Simulation summary

Ge1 Ir6 Si2 (space group No. 189) by PBEsol+SOC => density of states within about 0.2 eV of the Fermi energy 0.829 states/eV per atom
Bi3 In1 Se1 Te5 (space group No. 8) by PET-OMAD-S (machine-learned potential) => lowest optical-branch frequency at the BZ center (negative for an imaginary mode) 31.58 cm⁻¹
InLiO (space group P4/mmm), -2.25% biaxial strain in the (001) plane by DFT (r2SCAN) => average volume per atom 12.7 Å3/atom
Ge1 Mg2 N4 Si1 (space group No. 7), under uniaxial strain of +1.6% in the [100] direction by DFT (PBEsol) => distance from nitrogen to the furthest atom in its first coordination sphere 2.121 Å, average transverse strain -0.333 %